Computed values

compound, symmetry, system, functional, remark, result
TiCrCN, R3m, -, r2SCAN, not the ground state, magnetic moment per atom 0.59 Bohr magnetons per atom
iridium (Ir), -, "(111) slab, d_slab = 11.2 Å", LDA, -, "near-Fermi-level density of states (DOS, window half-width ≈ 0.2 eV) 1.168 states/eV per atom"